DFT results

Formula & Space group & Functional & Remark & GeSi$_2$O$_6$–SnSi$_2$O$_6$ mixing energy (C2 endmembers as reference) [meV atom⁻¹] \\
\hline
SnGeSi$_4$O$_{12}$ & C2 & optB88-vdW & doubtful: it includes the strain energy of another functional's geometry & 3.986 \\